Calculations on Ge10Sb7Te70S13 glass with r2SCAN with HSE06's shift (remark: a learned potential made the glass) yield a refractive index at 1550 nm of 4.388. With r2SCAN meta-GGA, we obtain for non-crystalline Ca70Ti20B10 (remark: a learned potential made the glass) a density of 1.867 g/cm³, a mean coordination of 11.9, a mean bond length of 3.571 Å and a formation energy of 0.102 eV/atom. Calculations on amorphous Ge9Se91 with r2SCAN+rVV10 (remark: a learned potential made the glass) yield a density of 4.172 g/cm³, a Young's modulus of 11.6 GPa, a mean coordination of 2.18, a mean bond length of 2.367 Å and a formation energy of 0.0100 eV/atom. With r2SCAN meta-GGA, we obtain for amorphous La59Ti41 oxide (remark: a learned potential made the glass) a static dielectric constant of 25.1. With r2SCAN with HSE06's shift, we obtain for amorphous Zr50Bi30Te20 oxide (remark: a learned potential made the glass) a calculated Tauc gap of 3.75 eV and a refractive index at 633 nm of 2.175. With r2SCAN with HSE06's shift, we obtain for B48N44H8 glass (ρ = 2.924 g/cm³) (remark: a learned potential made the glass; this method failed a lab check: refractive index) a refractive index at 633 nm of 2.293. With r2SCAN+rVV10, we obtain for Sb5Te45Se43S7 glass (remark: a learned potential made the glass) a density of 5.051 g/cm³, a Young's modulus of 16.6 GPa, a mean coordination of 2.18 and a formation energy of 0.0779 eV/atom. With r2SCAN meta-GGA, we obtain for 50ZrO2-43TiO2-7BaO glass (mol%) (remark: a learned potential made the glass) a static dielectric constant of 26.1. With r2SCAN with HSE06's shift, we obtain for 57Ta2O5-43Bi2O3 glass (mol%) (remark: a learned potential made the glass) a calculated Tauc gap of 4.07 eV and a refractive index at 633 nm of 2.254. Calculations on amorphous Zr50La25Ti25 oxide with r2SCAN with HSE06's shift (remark: a learned potential made the glass) yield a calculated Tauc gap of 4.47 eV and a refractive index at 633 nm of 2.199. Calculations on Ge16Sb9Se50Te25 glass with r2SCAN meta-GGA (remark: a learned potential made the glass) yield a static dielectric constant of 13.5. With r2SCAN meta-GGA, we obtain for B40Mo37W23 glass (remark: a learned potential made the glass) a density of 11.30 g/cm³, a mean coordination of 11.3, a mean bond length of 2.576 Å and a formation energy of -0.0255 eV/atom. Calculations on Si0.94B0.06O0.606N0.909 glass with r2SCAN with HSE06's shift (remark: a learned potential made the glass) yield a calculated Tauc gap of 4.81 eV and a refractive index at 633 nm of 1.822. Calculations on Ge35Te39Se26 glass with r2SCAN+rVV10 (remark: a learned potential made the glass) yield a density of 4.996 g/cm³, a Young's modulus of 21.2 GPa, a mean coordination of 2.72, a mean bond length of 2.551 Å and a formation energy of -0.0436 eV/atom. Calculations on 44.6ZnO-31.1GeO2-20.7WO3-3.6In2O3 glass (mol%) with r2SCAN meta-GGA (remark: a learned potential made the glass) yield a static dielectric constant of 11.5. Calculations on Cu60N40 glass with r2SCAN meta-GGA (remark: a learned potential made the glass) yield a density of 5.719 g/cm³, a mean coordination of 7.64, a mean bond length of 2.392 Å and a formation energy of 0.651 eV/atom.